1. BaAg4Ge2 [Cmmm]: linear response in r2SCAN λep 0.58
2. 1T-titanium diselenide [P3̄m1]: linear response in PBEsol λep 0.51
3. Nb₈Ru [I4/mmm]: linear response in PBEsol λep 0.60
4. Sc₆As₅S [C2/m]: linear response in r2SCAN λep 0.14